Computed values

We ran optB86b-vdW on BeS (P-3m1) and found that its energy relative to the wurtzite structure is 126.3 meV/atom.
We ran WC on rock-salt GaN (Fm-3m) (remark: doubtful: it includes the strain energy of another functional's geometry) and found that its energy relative to the wurtzite structure is 438.5 meV/atom.